isolated slab with 5 metal-atom layers built from bulk non-polar Pbcn Hf₀.₅Zr₀.₅O₂ in the (111) orientation, indices based on a 4.9 × 5.7 × 5.2 Å unit cell, alternating Hf/Zr layers, 2 NH substituted for O per 48 Å² on each side by PBEsol on r²SCAN+rVV10 geometries (remark: not checked against measurements; it may have no barrier to the lower form; only metastable) -> γ_surf (mean of both faces, relative to the crystal and free NH3 and H2O at 0 K) 2.05 J/m^2, ΔE vs. bulk m-phase (P21/c) and free NH₃ and H₂O at 0 K 763.9 meV per cation